Calculated properties

With DFT (PBEsol), we obtain for a (11-20)-oriented film of Sc2SnN (thickness ≈ 10 Å, indices referred to the ordered cell, Al substituted for the outermost Sc) a ⟨d_NN⟩ of 2.321 angstrom, an out-of-plane distance between the outermost atoms of 8.131 angstrom and a distance from a substituted site to the nearest host atom in the film of 1.975 angstrom. With HSE06+D3, we obtain for a sheet of Hf5SSe8Te in Cm (2 layers) a ⟨d_NN⟩ of 2.634 angstrom, an out-of-plane distance between the outermost atoms of 9.863 angstrom and an average interlayer distance d of 6.426 angstrom. With DFT (PBEsol), we obtain for the (11-20) surface of YInSnBr6 in P312 (11.1 Å film) a ⟨d_NN⟩ of 2.775 angstrom, a height difference between the highest and lowest nuclei in the film of 10.06 angstrom and a minimum distance between any two atoms of 2.678 angstrom. Calculations on the (110) surface plane of Zr3AuC in #63 (d_slab = 12.9 Å) with DFT (r2SCAN) yield a ⟨d_NN⟩ of 2.365 angstrom, a height difference between the highest and lowest nuclei in the film of 11.88 angstrom and a minimum distance between any two atoms of 2.083 angstrom. With hybrid DFT (HSE06), we obtain for the (010) surface plane of Cu2HgSiSSe3 in #8 (d_slab = 12.0 Å) a ⟨d_NN⟩ of 2.288 angstrom, a height difference between the highest and lowest nuclei in the film of 12.11 angstrom and a minimum distance between any two atoms of 2.150 angstrom. With DFT (PBEsol), we obtain for a (100)-oriented film of SrMg2Ir2 (thickness ≈ 11 Å, indices referred to the ordered cell, Rh substituted for the outermost Ir) a ⟨d_NN⟩ of 2.640 angstrom, an out-of-plane distance between the outermost atoms of 8.795 angstrom and a distance from a substituted site to the nearest host atom in the film of 2.532 angstrom. Calculations on the (010) surface plane of ZrTaW2C4 in #11 (d_slab = 7.8 Å) with DFT (r2SCAN) yield a ⟨d_NN⟩ of 2.073 angstrom, a height difference between the highest and lowest nuclei in the film of 6.452 angstrom and a minimum distance between any two atoms of 1.913 angstrom. With DFT (r2SCAN), we obtain for the (001) surface plane of ZrIr2Si in #63 (d_slab = 13.8 Å) a ⟨d_NN⟩ of 2.445 angstrom, a height difference between the highest and lowest nuclei in the film of 12.92 angstrom and a minimum distance between any two atoms of 2.290 angstrom. With DFT (r2SCAN), we obtain for the (101) surface plane of ordered CoIn0.2Al0.8 in #123 (d_slab = 11.1 Å) (remark: doubtful) a ⟨d_NN⟩ of 2.442 angstrom, a height difference between the highest and lowest nuclei in the film of 10.62 angstrom and a minimum distance between any two atoms of 2.352 angstrom. With DFT (r2SCAN), we obtain for the (110) surface plane of MgSc2In in #47 (d_slab = 7.7 Å) a ⟨d_NN⟩ of 3.095 angstrom, a height difference between the highest and lowest nuclei in the film of 5.462 angstrom and a minimum distance between any two atoms of 3.051 angstrom. With DFT (r2SCAN), we obtain for the (100) surface plane of CrSi in #129 (d_slab = 10.5 Å) (remark: doubtful) a ⟨d_NN⟩ of 2.462 angstrom, a height difference between the highest and lowest nuclei in the film of 9.332 angstrom and a minimum distance between any two atoms of 2.425 angstrom. With DFT (r2SCAN), we obtain for the (110) surface plane of VWGe4 in #12 (d_slab = 12.2 Å) a ⟨d_NN⟩ of 2.621 angstrom, a height difference between the highest and lowest nuclei in the film of 11.20 angstrom and a minimum distance between any two atoms of 2.564 angstrom. With DFT (r2SCAN), we obtain for the (10-10) surface plane of Mg6PtAg2 in #164 (d_slab = 8.1 Å) a ⟨d_NN⟩ of 2.717 angstrom and a minimum distance between any two atoms of 2.625 angstrom. Calculations on the (110) surface plane of ZrSnTe4 in #74 (d_slab = 11.2 Å) with DFT (r2SCAN) yield a ⟨d_NN⟩ of 2.818 angstrom, a height difference between the highest and lowest nuclei in the film of 9.785 angstrom and a minimum distance between any two atoms of 2.744 angstrom. Calculations on the (11-20) surface plane of NaCu4S4 in #164 (d_slab = 3.8 Å) with DFT (r2SCAN) yield a ⟨d_NN⟩ of 2.194 angstrom, a height difference between the highest and lowest nuclei in the film of 4.098 angstrom and a minimum distance between any two atoms of 2.048 angstrom. With DFT (r2SCAN), we obtain for the (111) surface of La2NiGa6 in Fm-3m (15.3 Å film) a ⟨d_NN⟩ of 2.628 angstrom, a height difference between the highest and lowest nuclei in the film of 12.95 angstrom and a minimum distance between any two atoms of 2.466 angstrom.